| formula | symmetry | method | result |
|---|---|---|---|
| ordered Ba0.8Ca0.2Te | R-3m, #166 | r²SCAN | electron effective mass 0.38 mₑ |
| InAl7N5P3 | Pm, #6 | HSE06 | E_f -0.74 eV atom⁻¹ |